- non-crystalline SiO2 with 4.1 surface OH groups per square nanometer, reaction O-H* + HfCl4 → O-HfCl3* + HCl at a full inhibitor layer of benzotriazole (bound by benzotriazole + OH* → C6H4N3* + H2O; 2.1 per nm²), in-plane cell area 1.45 nm², pressure of the gas 10 Pa: transition-state theory on HSE06-D3(BJ)//r2SCAN+rVV10 (remark: not checked against measurements; one patch of a glass that a learned potential made; the slab has a lower form; with estimated vibrations) base-10 logarithm of the per-site net rate in s⁻¹ at 150 °C, assuming no competing reactions 2.8, base-10 logarithm of the per-site net rate in s⁻¹ at 250 °C, assuming no competing reactions 3.0, base-10 logarithm of the per-site net rate in s⁻¹ at 350 °C, assuming no competing reactions 2.6